CCHC(C)CHCHCC(ads) → CCHCHC(C)CHC(ads) + C(ads) on Ru(0001)
functional: rev-vdW-DF2
stretched C–C distance of the dissociating bond in the transition state: 1.99 Å
absolute value of the transition-state imaginary frequency, frozen slab: 399 cm⁻¹
net Bader charge of the adsorbate at the transition state: -1.77 e
change in forward activation energy on including zero-point energy: -0.05 eV